DFT results

Y5RhS4 (I4/mmm)
functional: r²SCAN
imaginary part of the dielectric constant due to interband transitions at 3 eV: 4.8
imaginary part of the dielectric constant due to interband transitions at 5 eV: 4.7

Y4ZnSe3 (I4/mmm)
functional: r²SCAN
imaginary part of the dielectric constant due to interband transitions at 0.5 eV: 40
imaginary part of the dielectric constant due to interband transitions at 0.75 eV: 24
imaginary part of the dielectric constant due to interband transitions at 1 eV: 19
imaginary part of the dielectric constant due to interband transitions at 1.25 eV: 16
imaginary part of the dielectric constant due to interband transitions at 1.5 eV: 14
imaginary part of the dielectric constant due to interband transitions at 2 eV: 9.1

CaPt2Zn3 (P6/mmm)
functional: r²SCAN
imaginary part of the dielectric constant due to interband transitions at 3 eV: 6.3
imaginary part of the dielectric constant due to interband transitions at 5 eV: 5.4

LaNiN (P4$_2$/mmc, No. 131)
functional: r²SCAN
imaginary part of the dielectric constant due to interband transitions at 3 eV: 8.2
imaginary part of the dielectric constant due to interband transitions at 5 eV: 6.5

Sc2IrGe (P21/m)
functional: r²SCAN
imaginary part of the dielectric constant due to interband transitions at 0.5 eV: 37
imaginary part of the dielectric constant due to interband transitions at 0.75 eV: 26
imaginary part of the dielectric constant due to interband transitions at 1 eV: 24
imaginary part of the dielectric constant due to interband transitions at 1.25 eV: 20
imaginary part of the dielectric constant due to interband transitions at 1.5 eV: 21
imaginary part of the dielectric constant due to interband transitions at 2 eV: 18

Rh$_4$Pt (Immm, No. 71)
functional: r²SCAN
imaginary part of the dielectric constant due to interband transitions at 0.5 eV: 110
imaginary part of the dielectric constant due to interband transitions at 0.75 eV: 69
imaginary part of the dielectric constant due to interband transitions at 1 eV: 59
imaginary part of the dielectric constant due to interband transitions at 1.25 eV: 49
imaginary part of the dielectric constant due to interband transitions at 1.5 eV: 42
imaginary part of the dielectric constant due to interband transitions at 2 eV: 27

NiIr$_3$ (Imm2, No. 44)
functional: r²SCAN
imaginary part of the dielectric constant due to interband transitions at 0.5 eV: 152
imaginary part of the dielectric constant due to interband transitions at 0.75 eV: 93
imaginary part of the dielectric constant due to interband transitions at 1 eV: 64
imaginary part of the dielectric constant due to interband transitions at 1.25 eV: 49
imaginary part of the dielectric constant due to interband transitions at 1.5 eV: 43
imaginary part of the dielectric constant due to interband transitions at 2 eV: 36

Ti$_9$NbAl$_2$ (P4/mmm, No. 123)
functional: r²SCAN
imaginary part of the dielectric constant due to interband transitions at 3 eV: 15
imaginary part of the dielectric constant due to interband transitions at 5 eV: 7.0

DyAu₂In (Fm3̄m)
functional: r²SCAN
imaginary part of the dielectric constant due to interband transitions at 0.5 eV: 19
imaginary part of the dielectric constant due to interband transitions at 0.75 eV: 50
imaginary part of the dielectric constant due to interband transitions at 1 eV: 46
imaginary part of the dielectric constant due to interband transitions at 1.25 eV: 38
imaginary part of the dielectric constant due to interband transitions at 1.5 eV: 33
imaginary part of the dielectric constant due to interband transitions at 2 eV: 10

Ba2Zn3GaAl4 (P-4m2)
functional: r²SCAN
imaginary part of the dielectric constant due to interband transitions at 3 eV: 15
imaginary part of the dielectric constant due to interband transitions at 5 eV: 5.5

Sr$_4$AlSn$_3$ (Pmm2, No. 25)
functional: r²SCAN
imaginary part of the dielectric constant due to interband transitions at 0.5 eV: 5.3
imaginary part of the dielectric constant due to interband transitions at 0.75 eV: 6.3
imaginary part of the dielectric constant due to interband transitions at 1 eV: 10
imaginary part of the dielectric constant due to interband transitions at 1.25 eV: 9.7
imaginary part of the dielectric constant due to interband transitions at 1.5 eV: 11
imaginary part of the dielectric constant due to interband transitions at 2 eV: 13

Hf$_2$ZrCo$_3$ (Cmmm, No. 65)
functional: r²SCAN
imaginary part of the dielectric constant due to interband transitions at 0.5 eV: 22
imaginary part of the dielectric constant due to interband transitions at 0.75 eV: 22
imaginary part of the dielectric constant due to interband transitions at 1 eV: 19
imaginary part of the dielectric constant due to interband transitions at 1.25 eV: 14
imaginary part of the dielectric constant due to interband transitions at 1.5 eV: 11
imaginary part of the dielectric constant due to interband transitions at 2 eV: 15

Ta$_8$Pt (Fmmm, No. 69)
functional: r²SCAN
imaginary part of the dielectric constant due to interband transitions at 0.5 eV: 124
imaginary part of the dielectric constant due to interband transitions at 0.75 eV: 75
imaginary part of the dielectric constant due to interband transitions at 1 eV: 52
imaginary part of the dielectric constant due to interband transitions at 1.25 eV: 43
imaginary part of the dielectric constant due to interband transitions at 1.5 eV: 35
imaginary part of the dielectric constant due to interband transitions at 2 eV: 25

Zr2BC (Cmcm)
functional: r²SCAN
imaginary part of the dielectric constant due to interband transitions at 0.5 eV: 20
imaginary part of the dielectric constant due to interband transitions at 0.75 eV: 14
imaginary part of the dielectric constant due to interband transitions at 1 eV: 11
imaginary part of the dielectric constant due to interband transitions at 1.25 eV: 13
imaginary part of the dielectric constant due to interband transitions at 1.5 eV: 17
imaginary part of the dielectric constant due to interband transitions at 2 eV: 15

YAuP$_2$ (P4/nmm, No. 129)
functional: r²SCAN
imaginary part of the dielectric constant due to interband transitions at 3 eV: 11
imaginary part of the dielectric constant due to interband transitions at 5 eV: 8.1

YMg$_3$Ni (P2$_1$/m, No. 11)
functional: r²SCAN
imaginary part of the dielectric constant due to interband transitions at 0.5 eV: 103
imaginary part of the dielectric constant due to interband transitions at 0.75 eV: 64
imaginary part of the dielectric constant due to interband transitions at 1 eV: 49
imaginary part of the dielectric constant due to interband transitions at 1.25 eV: 33
imaginary part of the dielectric constant due to interband transitions at 1.5 eV: 26
imaginary part of the dielectric constant due to interband transitions at 2 eV: 19

Y$_4$GeSbSe$_2$ (P2/m, No. 10)
functional: r2SCAN+rVV10
imaginary part of the dielectric constant due to interband transitions at 3 eV: 8.3
imaginary part of the dielectric constant due to interband transitions at 5 eV: 8.3

NiAs-type manganese bismuth
functional: r²SCAN
imaginary part of the dielectric constant due to interband transitions at 0.5 eV: 55
imaginary part of the dielectric constant due to interband transitions at 0.75 eV: 31
imaginary part of the dielectric constant due to interband transitions at 1 eV: 18
imaginary part of the dielectric constant due to interband transitions at 1.25 eV: 15
imaginary part of the dielectric constant due to interband transitions at 1.5 eV: 15
imaginary part of the dielectric constant due to interband transitions at 2 eV: 14

Hf$_4$SbAsP$_2$ (P$\bar{6}$m2, No. 187)
functional: r²SCAN
imaginary part of the dielectric constant due to interband transitions at 3 eV: 13
imaginary part of the dielectric constant due to interband transitions at 5 eV: 9.4

Sc6In2ON (Fm-3m)
functional: r²SCAN
imaginary part of the dielectric constant due to interband transitions at 0.5 eV: 3.7
imaginary part of the dielectric constant due to interband transitions at 0.75 eV: 3.5
imaginary part of the dielectric constant due to interband transitions at 1 eV: 11
imaginary part of the dielectric constant due to interband transitions at 1.25 eV: 12
imaginary part of the dielectric constant due to interband transitions at 1.5 eV: 17
imaginary part of the dielectric constant due to interband transitions at 2 eV: 15

ZrAg2Zn9 (R-3m)
functional: r²SCAN
imaginary part of the dielectric constant due to interband transitions at 0.5 eV: 70
imaginary part of the dielectric constant due to interband transitions at 0.75 eV: 37
imaginary part of the dielectric constant due to interband transitions at 1 eV: 33
imaginary part of the dielectric constant due to interband transitions at 1.25 eV: 36
imaginary part of the dielectric constant due to interband transitions at 1.5 eV: 34
imaginary part of the dielectric constant due to interband transitions at 2 eV: 27

CsPa$_2$O$_6$ (Fd$\bar{3}$m, No. 227)
functional: r²SCAN
imaginary part of the dielectric constant due to interband transitions at 3 eV: 0.24
imaginary part of the dielectric constant due to interband transitions at 5 eV: 2.7

Ti$_3$Ir$_2$In$_3$ (P$\bar{6}$2m, No. 189)
functional: r²SCAN
imaginary part of the dielectric constant due to interband transitions at 0.5 eV: 33
imaginary part of the dielectric constant due to interband transitions at 0.75 eV: 58
imaginary part of the dielectric constant due to interband transitions at 1 eV: 54
imaginary part of the dielectric constant due to interband transitions at 1.25 eV: 42
imaginary part of the dielectric constant due to interband transitions at 1.5 eV: 43
imaginary part of the dielectric constant due to interband transitions at 2 eV: 24

Sr2Rh4Sn3Bi (P-4m2)
functional: r²SCAN
imaginary part of the dielectric constant due to interband transitions at 0.5 eV: 67
imaginary part of the dielectric constant due to interband transitions at 0.75 eV: 52
imaginary part of the dielectric constant due to interband transitions at 1 eV: 38
imaginary part of the dielectric constant due to interband transitions at 1.25 eV: 33
imaginary part of the dielectric constant due to interband transitions at 1.5 eV: 19
imaginary part of the dielectric constant due to interband transitions at 2 eV: 11